First-principles data

La2O2Te (lanthanum oxytelluride) (I4/mmm, no. 139) by HSE06 hybrid DFT => calculated E_g 2.86 eV